Simulation summary

According to r2SCAN+rVV10, F8Sn2Th [C2/m, no. 12] has an electron effective mass at 24° from the normal to the ab plane of 0.89 m_0, an electron effective mass along the b axis of 0.96 m_0 and a m_e* at 7° from [10−1] of 1.3 m_0.
At the r2SCAN+rVV10 level, BrClGePr2 [P3m1, no. 156] shows an ab-plane effective electron mass of 0.22 m_0 and an electron effective mass along [001] of 0.85 m_0.
At the r2SCAN meta-GGA level, ilmenite-type LiNbO3 shows an ab-plane effective electron mass of 2.5 m_0 and an electron effective mass along [001] of 19 m_0.
According to r2SCAN meta-GGA, Ba2F6O2 [P-1, no. 2] has a m_e* at 2° from [110] of 6.4 m_0.
According to r2SCAN+U, Ag2MnO8SrV2 [C2/c, no. 15] has a m_e* at 15° from c of 0.96 m_0, an electron effective mass m* along a direction tilted 15° from the reciprocal axis a* of 1.3 m_0 and an electron effective mass along the b axis of 1.4 m_0.
According to r2SCAN meta-GGA, Na2CrVSe4 [P2/m] has an electron effective mass m_e* along the a direction of 0.34 m_0, an electron effective mass along the b axis of 0.44 m_0 and a conduction-band effective mass normal to the (001) plane of 35 m_0.
According to r2SCAN+rVV10, AsF6ISe6 [P2/c, no. 13] has an electron effective mass along [001] of 0.45 m_0, an electron effective mass along the b axis of 4.6 m_0 and a m_e* (⊥ bc) of 7.9 m_0.
According to r2SCAN meta-GGA, BaMo2O8Zn [P-3m1, no. 164] has an ab-plane effective electron mass of 4.0 m_0 and an electron effective mass along [001] of 20 m_0.
According to r2SCAN+rVV10, As6PaRb3U2 [C2/m, no. 12] has an electron effective mass m_e* along the a direction of 13 m_0 and an electron effective mass along the b axis of 13 m_0.
According to r2SCAN+rVV10, AgScSeSrTe2 [Cmcm, no. 63] has an electron effective mass m_e* along the a direction of 0.38 m_0, an electron effective mass along the b axis of 0.96 m_0 and an electron effective mass along [001] of 1.4 m_0.
According to r2SCAN meta-GGA, CuO6Sr2Ta [C2/m, no. 12] has an electron effective mass along [001] of 0.40 m_0 and an electron effective mass along the b axis of 0.54 m_0.
According to r2SCAN meta-GGA, BaF6Y [P-1, no. 2] has an electron effective mass along the b axis of 29 m_0.
According to r2SCAN meta-GGA, Ca3H2Si [Cmcm, no. 63] has an electron effective mass along [001] of 0.15 m_0, an electron effective mass m_e* along the a direction of 0.76 m_0 and an electron effective mass along the b axis of 0.77 m_0.
At the r2SCAN+rVV10 level, C29H32N4O4 [I-4, no. 82] shows an ab-plane effective electron mass of 7.2 m_0 and an electron effective mass along [001] of 40 m_0.
At the r2SCAN+rVV10 level, BeBr4Cs2 [P21/m, no. 11] shows an electron effective mass along the b axis of 0.37 m_0 and an electron mass transverse to that direction of 0.36 m_0.
According to r2SCAN meta-GGA, Ba2F8Th [I4/mmm, no. 139] has an ab-plane effective electron mass of 0.79 m_0 and an electron effective mass along [001] of 0.70 m_0.